{"formula": "NV⁻ centre (cap: 3 × Ge) in (−2, −2, +1.2)%-strained 3C-SiC", "xc": "ΔSCF r²SCAN", "zero-phonon line [eV]": 1.141}
{"formula": "carbon-doped hBN (C replacing B at (0,0), (1,0), (2,1) and N at (-1,0), (0,-1), (0,0)) subjected to (+1, 0)% strain", "xc": "PBE", "zero-phonon line [eV]": 1.430, "Huang-Rhys factor S": 2.14, "Stark dipole [D]": 17.6, "triplet above the ground state [eV]": 1.01}